Task: estimate the r2SCAN+rVV10 result for an N atom (in C6H15InN; bonded to 3 C and In) of reacted (3-dimethylaminopropyl)dimethylindium (split into C6H15InN (on O) and CH3 (on In)) on bare non-crystalline InGaZnO4 (coverage = 0.86/nm2) (remark: one small patch, and a learned potential made the glass; other products may be lower).
Answer: minimum N–C bond length 1.47 angstrom, largest bond length d(N–C) 1.48 angstrom, interatomic distance between bonded N and In atoms 2.32 angstrom and z − z(top heavy atom of the adsorbate-free surface) 0.8 angstrom

Q: What does LC-ωPBE-D3(BJ)/SMD//B3LYP-D4 give for aqueous Si-O scission with F⁻ as the etching species (Si(OSiH3)3-OSiH3 cluster for SiO2) (microsolvated by 3 extra waters, 1 mol/L etchant, associative route) (remark: this method missed its lab check; the change with temperature is unreliable)?
A: The log10 of the Eyring rate constant per bond (s⁻¹) at 80 °C and 1 M etchant is -2.3.

Q: What does r2SCAN+rVV10//rev-vdW-DF2 give for the reaction NH2* → NH* + H* on Si-terminated Mo3Si(110) (remark: not checked against measurements)?
A: The energy of reaction with all species adsorbed separately is 0.48 eV.

Q: What does LAK on r2SCAN geometries give for an O atom (bonded to 2 In and 1 Ga; 3.41 Å from the defect) at interstitial H (charge -1; as a hydroxyl; nearest metals In at 2.6 Å, In at 2.8 Å, In at 2.9 Å, Ga at 3.0 Å and In at 3.1 Å) in a-InGaZnO (In:Ga:Zn = 2:2:1) (remark: such values missed their lab check; a learned potential made the glass; the structure isn't a minimum in HSE06; metals trap two of the electrons, and in HSE06 such forms are almost never as stable as charge +1; includes a lasting rearrangement of the glass)?
A: The ¹⁷O NMR quadrupolar coupling parameter C_Q is 4.99 MHz.

Task: estimate the optB88-vdW//rev-vdW-DF2 result for the elementary step Al(CH3)3F* → Al(CH3)2F* + CH3* on IrAl(110) with mixed Al/Ir termination (remark: this method puts whole depositions too far uphill).
Answer: energy of reaction with all species adsorbed separately -0.55 eV

Q: What does DFT-r2SCAN give for Ce-doped tetragonal Hf0.5Zr0.5O2 (P42/nmc) with 6.25% of the cation sites substituted (epitaxially strained to the (111) plane of the polar phase at -1% biaxial strain, in its own lowest-energy orientation, single Hf15Zr15Ce2O64 SQS) (remark: not checked against measurements)?
A: The ε_∞ (mean) is 5.04.

Task: estimate the DFT-HSE06 result for an indium–phosphorus divacancy (V_In–V_P) in zinc-blende InP (charge +1, spin 1/2, about Cs symmetry, nucleus: P with 3 In at 2.51 to 2.53 Å, 3.98 Å from the atom with the most spin, mean of 2 alike) (remark: the isotropic part lacks core polarization).
Answer: isotropic hfcc a(³¹P) 68.8 MHz and b(³¹P) (A∥ = a + 2b) 7.58 MHz

Task: estimate the transition-state theory on optB88-vdW//r2SCAN+rVV10 result for the reaction [C2H2N3]* + HfCp(NMe2)3 → NMe2* + [C2H2N3]Hf(C5H5)(NMe2)2 (HfCp(NMe2)3 = (cyclopentadienyl)tris(dimethylamido)hafnium) at a full inhibitor layer of 1,2,4-triazole (bound by triazole + OH* → C2H2N3* + H2O; 3.4 per nm²) on amorphous SiO2 with 4.1 OH per nm² (1.45 nm² cell, gas at 10 Pa) (remark: not checked against measurements; a higher saddle may lie on the way; an unconfirmed saddle; one patch of a glass that a learned potential made; the by-product is still bonded; the slab has a lower form; with estimated vibrations).
Answer: log10 of the rate constant of the reverse reaction in s⁻¹ at 250 °C 8.5

Task: estimate the ωB97M-V//ωB97X-D3(BJ) result for the gas-phase dissociation MoCl(CO)3⁻ → Mo(CO)3 + Cl⁻ (remark: not checked against measurements).
Answer: dissociation energy (T = 0 K) 3.41 eV

Task: estimate the DFT-PBEsol result for single-layer α-In2Se3 (at +2% biaxial strain, in a form with sixfold metals and the middle anion centred (AbCaB), on the polar form's lattice) (remark: not checked against measurements).
Answer: total energy minus that of the polar structure 150.19 meV per 5-atom cell

Q: What does RPBE//r2SCAN+rVV10 give for the reaction La* + 3 F* + Zn(C2H5)2(g) → La vacancy + LaF2(C2H5)(g) + ZnF(C2H5)(g) at a top La atom (originally bonded to 9 F) on LaF3(0001) (1.33 nm² cell) (remark: r2SCAN+rVV10 missed its lab check on which materials etch)?
A: The overall reaction energy per removed atom is 4.55 eV.

Q: What does HSE06 on r2SCAN geometries give for an O atom (bonded to 3 Ga; 2.77 Å from the defect) at an O vacancy (charge 0; the missing O was bonded to 3 Ga; nearest metals Ga at 1.4 Å, Ga at 1.5 Å, Ga at 2.3 Å, Ga at 2.7 Å and Ga at 3.4 Å) in amorphous In-Ga oxide (In:Ga = 1:5) (remark: such values missed their lab check; a learned potential made the glass; includes a lasting rearrangement of the glass)?
A: The ¹⁷O NMR quadrupolar coupling parameter C_Q is 6.58 MHz.